DFT results

We ran HSE06 on r2SCAN geometries on an O atom (bonded to 2 In, 1 Ga and 1 Zn; 3.30 Å from the defect) at an O vacancy (charge +2; the missing O was bonded to 1 In and 2 Ga; nearest metals In at 2.0 Å, Ga at 2.7 Å, Ga at 3.0 Å, Ga at 3.2 Å and Ga at 3.7 Å) in reduced-density amorphous InGaZnO$_{4}$ (ρ = 4.75 g cm⁻³) (remark: such values missed their lab check; a learned potential made the glass; includes a lasting rearrangement of the glass) and found that its quadrupole coupling C_Q of ¹⁷O is 2.75 MHz.